Simulation summary

When a neutral vacancy on the Ru sublattice in MgRuAs [Pnma] (periodic cell with 24 atoms) is calculated with r2SCAN-L, the density of states within about 0.4 eV of the Fermi energy is 0.442 states/eV per atom.
We ran HISS+SOC on a nanosheet of Sn4TeS7 (remark: doubtful) and found that its electron affinity is 5.34 eV.
When IrPd2Te6 [P-31m] is calculated with PBEsol, the density of states within about 0.4 eV of the Fermi energy is 0.386 states/eV per atom.
When a neutral vacancy on the Si sublattice in Sc4SiSe3 [I4/mmm] (32-atom cell, chemical potentials of the pure elements) is calculated with SevenNet-0 (machine-learned potential), the formation energy is 2.47 eV.
We ran r2SCAN+SOC on the (001) facet of AuSn2 [C2/c] (thickness t = 8.6 Å) and found that its density of states within about 0.2 eV of the Fermi energy is 0.501 states/eV per atom.
When Ru3Rh [Imm2] is calculated with HSE06 (remark: doubtful: it includes the strain energy of another functional's geometry), the heat of formation is 0.03 eV per atom.
We ran HSE06 on Co2InSn2Pb [Cmmm] and found that its theoretical electronic band gap is 0.00 eV.
We ran HSE06 on Cs substituting for K in K2HfNbO6 [Fm-3m] (1 in 8) and found that its density of states within about 0.4 eV of the Fermi energy is 0.424 states/eV per atom.
When the (010) facet of CuNi3Sn2Sb [Cm] (thickness t = 6.0 Å) is calculated with BEEF-vdW (remark: doubtful: it includes the strain energy of another functional's geometry), the surface energy γ is 1.12 J/m².
When a neutral vacancy on the Ga sublattice (site 3 of 5) in InGa5PAs5 [Pm] (24-atom cell, chemical potentials of the pure elements) is calculated with HSE06 (remark: doubtful: it includes the strain energy of another functional's geometry), the formation energy is 4.36 eV.
When CsSrBr3 [R-3] is calculated with r2SCAN, the theoretical smallest direct gap is 5.189 eV.
When a neutral vacancy on the Si sublattice (next to 4 Ge, 1 Hf, 5 Si and 4 Ti) in HfTi3Ge2Si6 [C2] (36-atom cell, chemical potentials of the pure elements) is calculated with HSE06 (remark: doubtful: it includes the strain energy of another functional's geometry), the formation energy is 2.48 eV.
We ran PBEsol on Ga2SiO [Fdd2] and found that its theoretical electronic band gap is 0.00 eV.
We ran r2SCAN+D3(BJ)-ATM on Bi substituting for S (site 2 of 3) in Cd3Zn4S3Te4 [R3m] (1 in 9) (remark: doubtful: the moment doesn't fit the electron count, so bands are partly filled on this k-mesh) and found that its net spin magnetisation per cell is 0.721 Bohr magnetons and its maximum atom-resolved spin moment is 0.153 Bohr magnetons.
We ran HSE06 on the (110) facet of V8Mo4Cr [C2/m] (thickness t = 7.6 Å) and found that its theoretical electronic band gap is 0.00 eV.
When a neutral vacancy on the Ge sublattice (next to 2 Si and 2 Sn) in SnSi3CGe3 [Pmm2] (periodic cell with 32 atoms) is calculated with HSE06, the density of states within about 0.4 eV of the Fermi energy is 0.134 states/eV per atom.
When LaPdNiSb2 [P4/nmm] is calculated with r2SCAN+rVV10, the atomic volume is 21.1 Å³/atom.
When Co substituting for Ni in Ru2Ni [Cmcm] (1 in 12) is calculated with r2SCAN, the unit-cell edge length a is 7.910 Å, the lattice constant b is 4.507 Å, the cell length c is 4.207 Å, the mean dopant-site bond length (CN = 12) is 2.586 Å and the change in cell volume per atom is -0.094 %.
We ran HSE06 on the (11-20) facet of Ti2GaC [R-3m] (thickness t = 9.1 Å) (remark: doubtful: it includes the strain energy of another functional's geometry) and found that its surface energy γ is 2.68 J/m².
When MgCdZn2S4 [I-42m] is calculated with HSE06, the hole effective mass (harmonic mean over directions) is 0.476 m₀.
We ran WC on Ta4Nb3 [C2/m] and found that its theoretical electronic band gap is 0.00 eV.
We ran optPBE-vdW on Hf2Nb2Zn [I4/mmm] and found that its heat of formation is -0.10 eV per atom.
When a neutral Al vacancy (site 5 of 5) in Ga2Al5P4As3 [P1] (28-atom cell) is calculated with PBEsol (remark: doubtful: the moment doesn't fit the electron count, so bands are partly filled on this k-mesh), the net spin magnetisation per cell is 0.667 Bohr magnetons and the maximum atom-resolved spin moment is 0.120 Bohr magnetons.
We ran r2SCAN on the (110) surface of MgCuP [F-43m] (4.1 Å film) and found that its theoretical smallest direct gap is 0.565 eV.